Simulation summary

OH-terminated α-cristobalite SiO2(101), 4.9 single SiOH/nm², reaction O-MoCl4* + NH3 → O-MoCl3(NH2)* + HCl (co-reactant's ligand exchange; following O-H* + MoCl5 → O-MoCl4* + HCl; the grafted Mo is bonded to one O of the surface), 1.63 nm² surface cell by transition-state theory on HSE06-D3(BJ)//r2SCAN+rVV10 with a CCSD(T) cluster correction (remark: r2SCAN+rVV10 missed its lab check on barriers; the products lie above the transition state) -> log10 of the gas-surface reaction rate in s⁻¹ per free site at a reactant gas pressure of 1 Torr and 400 °C 3.7, log10 of the rate coefficient in s⁻¹ for crossing the barrier out of the adsorbed state at 100 °C -2.7, log10 of the rate coefficient in s⁻¹ for crossing the barrier out of the adsorbed state at 200 °C 0.8, log10 of the rate coefficient in s⁻¹ for crossing the barrier out of the adsorbed state at 300 °C 3.1, log10 of the rate coefficient in s⁻¹ for crossing the barrier out of the adsorbed state at 400 °C 4.7
(0001) face of ruthenium with 25% of its hcp hollows filled by oxygen in a 2×2 superstructure, intact adsorbed (2,4-dimethylpentadienyl)(ethylcyclopentadienyl)ruthenium, adsorbate coverage of 0.99 per nm² by r2SCAN on r2SCAN+rVV10 geometries -> work function Φ of the adsorbate/substrate system 3.36 eV
AlMe2Cl/Si(100)-(2×1):F with one F on each dimer atom, coverage 0.85 per nm², reacted: split into AlCH3FCl (with F from the surface, on F) and CH3 (on Si), 1 Al-C bond opened by rev-vdW-DF2//r2SCAN+rVV10 (remark: not checked against measurements; counts from the monomer, though the vapour can be largely dimers; other products may be lower) -> adsorption energy of the reacted state relative to the gas-phase molecule (negative if exothermic) -2.06 eV
antiparallel bilayer of WSe2 with its upper layer shifted 5/12 of the cell's long diagonal from AbA AcA stacking, sites lettered from the bottom, anions in capitals, AbA BaB is at 1/3 by r2SCAN+rVV10 (remark: not checked against measurements) -> total energy relative to the AbA BaB configuration 10.74 meV per unit cell, interlayer distance between facing atomic planes 3.335 Å
hydroxylated monoclinic-phase HfO2 (-111), OH site density 2.3 per nm² terminal plus 2.3 per nm² bridging, reaction O-H* + O-HfBr3* → (O)2HfBr2* + HBr (later ligand exchange; following O-H* + HfBr4 → O-HfBr3* + HBr; the grafted Hf is bonded to two O and one OH of the surface), 1.31 nm² surface cell by r2SCAN+rVV10 (remark: not checked against measurements) -> E_rxn to the isolated products, best site sampled 1.91 eV
InGaZnO4 in the amorphous phase, Zn atom (neighbours O at 1.91, 1.97, 2.04 and 2.12 Å; nearest metal Ga at 3.00 Å; 7.98 Å from the defect) at an O vacancy holding one H (charge 0; as H on metal; the missing O was bonded to 3 In and 1 Zn; nearest metals In at 2.1 Å, Zn at 2.3 Å, In at 2.5 Å, In at 2.8 Å and Ga at 3.0 Å) by r2SCAN (remark: not checked against measurements; a learned potential made the glass; the isotropic part lacks core polarization; this form is never the stable one in HSE06) -> isotropic HFCC of ⁶⁷Zn 23.4 MHz, zinc-67 principal hyperfine parameter A of smallest magnitude 22.2 MHz, principal ⁶⁷Zn hyperfine coupling constant of intermediate magnitude 22.4 MHz, zinc-67 principal hyperfine parameter A of largest magnitude 25.6 MHz
otherwise clean Si(001)-2×1 with rebonded SB steps, reaction CH3* + H* → CH4(g) (recombinative desorption) at two neighbouring rebonded atoms at a step's foot (Si-CH3 and Ge-H), 4.73 nm² cell by r2SCAN+rVV10 (remark: its electronic state is in doubt; the steps were kept buckled, though a level form with spins is lower in some methods) -> zero-point energy correction to the activation energy -0.11 eV
Σ57 (445)[1-10] symmetric tilt grain boundary in fcc Rh by r2SCAN + Landauer transport (remark: this method missed its lab check) -> specific resistance 0.235 fΩ m², mean reflection coefficient for electrons 34.3 %, areal Landauer conductance 1.460 ×10¹⁵ S/m²